Computed values

We ran r2SCAN+rVV10 on the band of the Si-O stretch of OH bonded to Si (one mode per cell) at the reacting site after the step O-H* + (O)2Hf(NEtMe)2* → (O)3Hf(NEtMe)* + HNEtMe (earlier: Hf(NEtMe)4 binds at O-H and loses NEtMe as HNEtMe, then the grafted group loses NEtMe as HNEtMe to another O-H) on amorphous SiO2 with 4.1 OH per nm² (1.5 nm² cell) (remark: not checked against measurements; one small patch, and a learned potential made the glass; the product may have lower forms) and found that its surface-normal component of the infrared intensity per cell is 15 km/mol.